Calculated properties

An ordered monolayer of the thiol C6HF5S (R-SH → RS* + H*, R = pentafluorophenyl, H* on a surface anion) on pristine AlN(10-10) was studied in r2SCAN+rVV10 on rev-vdW-DF2 geometries (remark: not checked against measurements; a small difference, which magnifies errors), where its reaction energy per additional molecule as coverage goes from 2.59 to 3.24 nm⁻² (negative if favourable) equals -4.0 eV and its reaction energy per additional molecule as coverage goes from 3.24 to 4.32 nm⁻² (negative if favourable) equals -2.0 eV.

Within BEEF-vdW on rev-vdW-DF2 geometries, an ordered monolayer of the phosphonic acid C11H23O3P (R-PO(OH)2 → RPO3H* + ½ H2, R = undec-10-enyl) on pristine RuAl(110) (remark: not checked against measurements; r2SCAN+rVV10's magnetism here may be an artefact; a small difference, which magnifies errors) is found to have a reaction energy per additional molecule as coverage goes from 3.19 to 3.99 nm⁻² (negative if favourable) of -1.1 eV.

Within rev-vdW-DF2, an ordered monolayer of the carboxylic acid C9H18O2 (R-COOH → RCOO* + H*, R = octyl, H* on a surface anion) on alpha-phase Al$_{2}$O$_{3}$ with a clean exposed (1-102) plane (remark: not checked against measurements; a small difference, which magnifies errors) is found to have a reaction energy per additional molecule as coverage goes from 2.74 to 4.11 nm⁻² (negative if favourable) of -3.8 eV.

Within r2SCAN+rVV10 on rev-vdW-DF2 geometries, an ordered monolayer of the alcohol C18H38O (R-OH → RO* + H*, R = octadecyl, H* on a surface anion) on pristine GaN(10-10) (remark: not checked against measurements; a small difference, which magnifies errors) is found to have a reaction energy per additional molecule as coverage goes from 2.43 to 3.04 nm⁻² (negative if favourable) of -4.2 eV and a reaction energy per additional molecule as coverage goes from 3.04 to 4.06 nm⁻² (negative if favourable) of -4.3 eV.